Calculated properties

Within PBEsol, YLa5O9 [#146] (+3.6% biaxial strain in the (0001) plane) is found to have a me* of 1.16 m₀. HfTiO4 [Pc] (+0.5% biaxial strain in the (001) plane) was studied in PBE, where its length of lattice vector a equals 5.001 Å, its cell parameter along the b axis equals 5.009 Å, its unit-cell parameter c equals 5.345 Å, its theoretical density equals 7.255 g/cm3, its average distance from each atom to its closest neighbor equals 1.928 Å and its shortest bond length from O to its first coordination sphere equals 1.847 Å. Measurements on unstrained HfTiO4 (Pbcn) find a density of 7.21 g/cm³. Within LDA, GaAlScN3 [#8] is found to have a formation energy from the elements of -1.48 eV per atom. CuZnMg [#74] (+3.6% uniaxial strain along [100], other dimensions held) was studied in PBE, where its calculated energy gap equals 0.00 eV.